Computed values

Calculations on one impact of a neutral 50 eV Ar atom on Mo(110) covered by a half-monolayer O adlayer in threefold hollows, (2×1) periodicity (incident along the normal, on a line that passes 0.97 Å from Mo 0.1 Å below the top and 1.70 Å from Mo at the top, slab at 0 K, at the moment of the greatest force on the projectile) with RPBE on r²SCAN geometries (remark: not checked against measurements; one trajectory, not a mean) yield a potential energy relative to the slab at rest and the projectile at infinity of 25.04 eV.

Calculations on the band of the symmetric Ti-O stretch of OH bonded to three Ti (mixed with the symmetric Ti-O stretch of O bonded to three Ti; the lower in wavenumber of 2 such; one mode per cell) on TiN(111) terminated by a full O layer in the next N positions, with H bound to one O in three (supercell cross-section 0.9 nm²) with rev-vdW-DF2 (remark: not checked against measurements; an idealized termination) yield an IR band intensity per simulation cell (electric field along the surface normal) of 0.6 km/mol.